DFT results

At the r2SCAN+rVV10 level, butanethiol adsorbed on amorphous Si3N4 bearing 4.3 fluorine atoms and 4.3 NH groups per square nanometer (1.16 nm² supercell) (remark: one patch of a glass that a learned potential made; the slab has a lower form) shows a supercell dipole moment change due to adsorption, positive when the positive end points to the vacuum of 0.18 e Å, a zero-point energy (ZPE) contribution to the adsorption energy of 0.03 eV and a harmonic entropy change of adsorption, ΔS_ads(250 °C, 1 bar) of -164 J/(mol K).
At the ωB97M-V/SMD//B3LYP-D4 with 12 explicit outer waters plus a DLPNO-CCSD(T) correction found without them level, the dissociation of aqueous [Al(NO3)(H2O)5]²⁺ into [Al(NO3)(OH)(H2O)4]⁺ and H⁺ (ligand, in any protonation state: nitrate) (remark: the same calculation in ωB97M-V/SMD missed its lab check; the method's mean absolute error on like measurements is 1.9 log units) shows an acid dissociation constant (pKa) at 25 °C of 5.4.
At the HSE06 level, the molybdenum interstitial (Mo_{i}) in monoclinic YAl3N4 (Cm) (ordered alloy) (remark: this charge state isn't settled) shows a Mo–N nearest-neighbour bond length for charge +4 of 1.87 Å, a Mo–N nearest-neighbour bond length for charge +3 of 2.16 Å, a Mo–N nearest-neighbour bond length for charge +2 of 2.25 Å, a Mo–N nearest-neighbour bond length for charge +1 of 2.33 Å and a Mo–N nearest-neighbour bond length for charge -1 of 1.89 Å.
At the r2SCAN level, bcc Mo(110) under a thin melt-quenched TaN layer (layer of 45 atoms per nm², mean of 2 samples, 112 Å² surface cell) (remark: a learned potential made the layer) shows an average Mo-N bonding distance, added atoms to substrate atoms of 2.13 Å and an average Mo-Ta bonding distance, added atoms to substrate atoms of 3.02 Å.
According to rev-vdW-DF2, the reaction CH3CH2CH* → CH3CH2C* + H* on Ru(10-11) (remark: this method missed its lab check) has a forward barrier Ea,fwd, referenced to the adsorbed reactant of 0.20 eV.
According to r2SCAN with HSE06 band edges, Cu on C's site in 3C-SiC (F-43m) (remark: an unsure finite-size correction; this method missed its lab check on levels) has a zero-phonon line (ZPL) for electron capture at q = +3 of 1.20 eV, a reorganization energy for electron capture by the q = +3 defect of 0.74 eV, an average phonon energy ⟨ħω⟩ for electron trapping at a defect of charge +3 of 28 meV and a classical electron capture barrier ΔEb (initial charge +3) of 0.07 eV.
According to r2SCAN, a Ga atom (neighbours O at 1.83, 1.85, 1.88 and 1.93 Å; nearest metal Zn at 3.10 Å; 2.61 Å from the defect) at interstitial H (charge 0; as H on metal; nearest metals Zn at 1.7 Å, Zn at 1.8 Å, Ga at 2.6 Å, Ga at 3.3 Å and Zn at 3.3 Å) in amorphous InGaZnO4 of low density (5.53 g/cm³) (remark: a learned potential made the glass; this form is never the stable one in HSE06) has a s contribution to the local spin moment in the PAW sphere of -0.001 electrons, a np↑ − np↓ within the atomic PAW sphere of -0.002 electrons and a local d spin magnetization in the PAW sphere of 0.001 electrons.
According to optB88-vdW//rev-vdW-DF2, the surface reaction O2_ads → 2 O_ads at the Ni/Si-terminated (111) surface of NiSi (remark: the same calculation in rev-vdW-DF2 missed its lab check; it probably has a faster way to split; the top lies below the separated reactants or products) has a forward barrier Ea,fwd, referenced to the adsorbed reactant of -0.01 eV and a transition-state energy referenced to the vapour-phase reactant of -3.26 eV.
At the ωB97M-V/SMD//B3LYP-D4 with 12 explicit outer waters plus a DLPNO-CCSD(T) correction found without them level, the formation of [Ta(O2)2(OH)(H2O)3] and H2O from [Ta(O2)(OH)3(H2O)2] and H2O2 in aqueous solution (ligand, in any protonation state: peroxide) (remark: not checked against measurements, and ωB97M-V/SMD's mean absolute error on binding constants is 1.8 log units) shows a decimal logarithm of the equilibrium constant K at 25 °C of 8.1.
According to r2SCAN+rVV10, a short-circuited SrRuO3/PbTiO3/SrRuO3 (001) capacitor with a tetragonal P4mm film and RuO2-terminated electrodes (25 cation planes thick, ending in PbO, cubic perovskite SrRuO3 strained to fit the film, abrupt single-domain model, at the interface that the polarization points toward) (remark: not checked against measurements) has a vertical distance between the outermost film cations and the electrode's surface plane of 1.68 Å, a buckling of the interfacial electrode plane of 0.13 Å, a Bader charge summed over the near half of the electrode, per interface area of -3.11 e/nm², a ⟨q_Bader⟩ of the film's outermost O atoms of -1.16 e and a max. height of film O above the film's terminating cation layer of -0.36 Å.
At the PBE0-D3(BJ)//ωB97X-D3(BJ) level, the AlBr⁺ + I + 2e⁻ channel in electron ionization of gaseous AlBrI (remark: not checked against measurements) shows a 0 K thermochemical threshold energy of 10.72 eV.
At the r2SCAN level, a free-standing 0.22 nm thick (110) film of Mo (Im-3m) (1 atomic layer, 300 K, current along [001]) (remark: not checked against measurements; the relaxation wasn't fully converged; magnetic here, unlike the bulk, perhaps spuriously; functionals differ widely on its moments) shows a width-normalized ballistic conductance at ΔEF = -0.2 eV of 7.59 G₀/nm, a width-normalized ballistic conductance at ΔEF = -0.1 eV of 7.96 G₀/nm, a width-normalized ballistic conductance at ΔEF = +0.1 eV of 8.69 G₀/nm and a width-normalized ballistic conductance at ΔEF = +0.2 eV of 9.02 G₀/nm.
According to r2SCAN-D4/SMD//B3LYP-D4 with no outer waters, the aqueous conversion of [Cu(C2H4N4)(OH)(H2O)3]⁺ (square pyramidal, doublet, ligand bound by 1 ring N, protonated at ring N) to [Cu(C2H4N4)(OH)(H2O)2]⁺ (square planar, doublet, ligand bound by 1 ring N, protonated at ring N) (balanced by liquid water; ligand, in any protonation state: 3-amino-1,2,4-triazole) (remark: not checked against measurements) has a standard free energy change ΔG° at 25 °C of 2.9 kJ/mol.
According to RPBE, C diffusion along the Rh(111)/Ti-terminated TiN(111) coincidence interface (16:13 coincidence cell, rotation angle 13.9°, TiN strained by -0.4% and -0.4%) (remark: the same calculation in r2SCAN missed its lab check; an idealized interface; metastable, as the host can rebuild around the defect) has a relative energy of substitutional C, referenced to the most stable C state there of 1.65 eV.
At the HSE06 level, C_i near the SiO2/4H-SiC interface, polar (0001) and (000-1) faces (2.1 Å into the amorphous SiO2 from interface 1, the Si face, (0001), of 4H-SiC against SiO2, bonded to 1 O at charge +2, bonded to 1 H + 1 O + 1 Si at charge -1) (remark: one site in one model; the defect moves or rebonds away from this site; this method missed its lab check) shows a C-13 Fermi-contact coupling constant of the atom with the highest spin density, charge state -1 of 44.7 MHz.
At the HSE06 level, wurtzite-structure ZnO containing 25 at.% lithium and 25 at.% scandium relative to total cations (0 GPa, Zn24Li12Sc12O48 quasirandom supercell, single configuration, one polar domain) (remark: not checked against measurements) shows a piezoelectric modulus e33 of 2.61 C/m², a piezoelectric modulus e31 of -0.42 C/m², a piezoelectric modulus e15 of -0.23 C/m² and a piezoelectric stress constant e31,f of a clamped thin film of -2.74 C/m².
According to PBE0-D3(BJ), the gas-phase reaction Ge(allyl)Cl3 → GeCl3 + allyl (remark: not checked against measurements) has a bond dissociation enthalpy (BDE) at 298 K of 247.4 kJ/mol and an entropy of reaction, ΔS_rxn (T = 298 K, P = 1 bar) of 169 J/(mol K).
At the r2SCAN+rVV10 level, lone Rh atom on a substrate-free pristine 1H-MoS2 single layer (at its final position after adsorption) shows a Rh Bader charge of 0.28 e, a μ_Rh (Hirshfeld) of 0.68 Bohr magnetons, a total spin moment of the cell of 1 Bohr magnetons, a shortest Rh-S distance of 2.24 Å and a shortest Rh-Mo distance of 2.72 Å.
According to HISS, the carbon–hydrogen complex (C_{Ge}–H_{i}) in diamond-cubic germanium (Fd-3m) (total magnetization (μB): 1 for q = 0, 0 for q = -1, metastable minimum for q = 0) (remark: it has rearranged away from the named sites; such values missed their lab check) has a vertical photoluminescence energy for electron capture at charge 0 of 0.33 eV and a vertical photoionization energy for hole emission from charge state 0 of 0.73 eV.
According to CCSD(T)//PBE0-D3(BJ), the gas-phase reaction TiCpEt3 → TiCpHEt2 + C2H4 (remark: not checked against measurements) has a ΔH^‡(298 K), single step of 123.9 kJ/mol.
According to RPBE//r2SCAN+rVV10, the reaction H(g) → H(surface) on bare buckled-dimer Si(100), p(2×2) cell, following hydrogen adsorption to 5.1 × 10¹⁴ cm⁻² (1.18 nm² surface cell) (remark: r2SCAN+rVV10 missed its lab check on metals) has a mean energy change of the reaction on going from zero to this coverage of -3.15 eV.
According to ωB97M-V//r2SCAN+rVV10, the reaction Ni* + 2 Cl* + TMEDA(g) → Ni vacancy + NiCl2(TMEDA)(g) (TMEDA = tetramethylethylenediamine) at a top Ni atom (originally bonded to 5 Cl) on NiCl2 (10-14) (1.44 nm² surface cell) (remark: not checked against measurements) has an overall reaction energy per atom removed of 0.97 eV.
At the rev-vdW-DF2//r2SCAN+rVV10 level, CF3COOH adsorbed on amorphous Si2N2O with 1.7 NH2, 3.4 OH and 3.4 NH per nm² (coverage 0.85 per nm², reacted: 1 of its O on 1 Si, 1 of its C on 1 N, inserted into a surface bond, and in the surface 1 Si-N bond opened) (remark: not checked against measurements; one small patch, and a learned potential made the glass; the surface is metastable, as it has a lower form; other products may be lower) shows a reactive adsorption energy from the gas (negative if exothermic) of -1.13 eV.
At the B2GP-PLYP-D3(BJ)//ωB97X-D3(BJ) level, gaseous BH3(OH2) (name: aquatrihydridoboron) (remark: not checked against measurements) shows a vertical IE of 11.12 eV and an adiabatic ionization energy (AIE) of 9.44 eV.